Calculated properties

Within r²SCAN, an O atom (bonded to 1 In, 1 Ga and 1 Zn; to 1 In, 1 Ga and 2 Zn without the defect; 1.92 Å from the defect) at interstitial H (charge -1; as a hydroxyl; nearest metals Ga at 2.4 Å, In at 2.5 Å, In at 2.7 Å, In at 2.9 Å and In at 3.1 Å) in InGaZnO4 in the amorphous state (remark: not checked against measurements; a learned potential made the glass; metals trap two of the electrons, and in HSE06 such forms are almost never as stable as charge +1; includes a lasting rearrangement of the glass; without the cell's charged background, about 0.2 eV higher per unit of positive charge; with the core hole its sign may differ) is found to have an O 1s XPS binding energy shift (initial-state approximation) referenced to the mean of all O sites in the defect-free film of 0.23 eV and an initial-state O 1s core-level binding energy shift relative to the same atom in the defect-free structure of -0.66 eV.